Computed values

formula	symmetry	system	experimental value	method	remark	average electron effective mass [m0]
corundum-type Rh₂O₃	-	biaxially strained by +1.6% in the (0001) plane	-	DFT-PBE	-	2.17
monoclinic ordered GeS₀.₂₅Se₀.₇₅	Pm, #6	biaxially strained by +3.6% in the (001) plane	-	rev-vdW-DF2	-	0.27
Ca4CBr4	I4/mmm	-	-	DFT (r2SCAN)	-	0.22
tetragonal AlTaO₄	P4̄m2, #115	-	-	DFT-PBEsol	doubtful	0.79
monoclinic NaZnBO₃	C2/c, #15	-	-	LAK	-	0.45
tetragonal CsAgPb₂Br₆	P4/mmm, #123	-	-	PBE+D3	-	0.53
rhombohedral Mg₄Zn₃O₇	R3̄m, #166	+2.25% strain applied along the [0001] axis	-	DFT-PBEsol	-	0.28
Si	I-43m	at 2 GPa	Si (phase not stated) at ambient pressure: electron mass = 0.19 m_e (lowest value of the anisotropic mass)	SCC-DFTB (tight binding)	-	0.69